Computed values

We ran DFT (LDA) on the (100) surface of TiTe (Pnma) (10.1 Å film) and found that its work function is 4.70 eV.

When Mo2 Ni1 Ru1(100) (I4/mmm) (5.7 Å film) is calculated with DFT-PBEsol, the work function is 4.50 eV.

When Al2 Co3 Cu1(11-20) (P3m1) (3.9 Å film) is calculated with DFT-r2SCAN (remark: doubtful), the work function is 4.42 eV.

When ε-Au3In(001) (15.4 Å film) is calculated with optB88-vdW, the work function is 4.93 eV.